Calculations on BiTeO (space group I4/mmm) (on the lattice of BiSeO) with r2SCAN yield a DOS within ~0.2 eV of EF of 0.066 states/eV per atom. With HSE03, we obtain for tetragonal Ru6Nb3TaLa2 (space group I4mm, #107) a DOS within ~0.4 eV of EF of 0.480 states/eV per atom. Calculations on tetragonal CuPtW (space group I4mm, #107) with r2SCAN yield a DOS within ~0.2 eV of EF of 0.437 states/eV per atom, a mean Fermi velocity ⟨vF⟩ of 5.084 10⁵ m/s, a Drude plasma energy ħω_p averaged over directions of 5.238 eV, an intraband plasma frequency ωp (E ∥ ab) of 5.721 eV, a bulk resistivity × MFP, directional mean of 11.40 10⁻¹⁶ Ω m² and a resistivity–mean free path product in the basal plane of 9.691 10⁻¹⁶ Ω m². Calculations on rhombohedral ordered In0.625Al0.375P (space group R3m, #160) with PBEsol (remark: doubtful) yield a direction-averaged optical dielectric constant of 9.931, an average κL at room temperature of 23.97 W/(m K), an in-plane (⊥ c) lattice thermal conductivity at room temperature of 28.21 W/(m K), a lattice thermal conductivity parallel to c (300 K) of 15.49 W/(m K), an average lattice thermal conductivity of the isotopically pure crystal at room temperature of 24.05 W/(m K) and an orientationally averaged refractive index in the long-wavelength limit of 3.151. With PET-MAD-S 1.6 (machine-learned potential), we obtain for tetragonal SnPtRuSc (space group I-4m2, #119) a second-order elastic constant C44 of 79.01 GPa, a Poisson's ratio (Voigt–Reuss–Hill average) of 0.306, a longitudinal sound velocity vl (polycrystalline) of 4.744 km s⁻¹, a polycrystalline shear wave velocity of 2.507 km s⁻¹ and a ΘD (elastic) of 325.9 K. Calculations on rhombohedral AgNO3 (space group R-3c, #167) with PBEsol yield a direction-averaged optical dielectric constant of 4.078, an orientationally averaged refractive index in the long-wavelength limit of 2.019 and a birefringence (ne − no) of -0.454. Experimentally, AgNO3 (Pbca) has a refractive index of 1.744 (293 K). With rVV10, we obtain for trigonal Hf3SSe3Te2 (space group P3m1, #156) a K0 of 33 GPa. With MS2, we obtain for trigonal MnCd2Cl6 (space group P-31m, #162) a calculated band gap Eg of 2.81 eV. With r2SCAN, we obtain for orthorhombic Co4Pd3Ni (space group C222, #21) a calculated band gap Eg of 0.00 eV. Calculations on rhombohedral TlSe3Cl (space group R3m, #160) with SevenNet-l3i5 (machine-learned potential) (remark: doubtful: it relaxed to a cell whose proportions differ from the given one's by over 8%) yield a volume per atom of 31.6 Å3/atom. Calculations on tetragonal ordered AlP0.8As0.2 (space group I-4, #82) (at 1 GPa) with r2SCAN yield a calculated smallest direct gap of 2.273 eV. With MACE-MPA-0 (machine-learned potential), we obtain for hexagonal AuSrSb (space group P-6m2, #187) (-0.8% uniaxial strain along [11-20]) a strain energy of 0.469 meV atom⁻¹ and a uniaxial stress (+ tensile, − compressive) of -0.653 GPa. Calculations on tetragonal Au3Pd (space group I4/mmm, #139) with PBEsol yield a DOS within ~0.2 eV of EF of 0.319 states/eV per atom, a Drude plasma energy ħω_p averaged over directions of 7.258 eV, an intraband plasma frequency ωp (E ∥ ab) of 7.223 eV, a c-axis Drude plasma frequency of 7.327 eV, a bulk resistivity × MFP, directional mean of 9.562 10⁻¹⁶ Ω m² and a resistivity–mean free path product in the basal plane of 9.506 10⁻¹⁶ Ω m². Calculations on tetragonal CoTi2 (space group I4/mcm, #140) (on the lattice of Zr2Co) with PBEsol (remark: without LO-TO splitting) yield a top zone-centre optical mode of 217 cm-1. Calculations on trigonal ordered Mg0.5Zn0.5Se (space group P3m1, #156) with PBEsol yield a second-order elastic constant C13 of 37.20 GPa, a second-order elastic constant C33 of 96.43 GPa, a second-order elastic constant C44 of 15.25 GPa, a Poisson's ratio (Voigt–Reuss–Hill average) of 0.346, a longitudinal sound velocity vl (polycrystalline) of 4.353 km s⁻¹ and a polycrystalline shear wave velocity of 2.113 km s⁻¹. Calculations on hexagonal MoTaN2 (space group P-6, #174) with r2SCAN yield a calculated band gap Eg of 0.00 eV.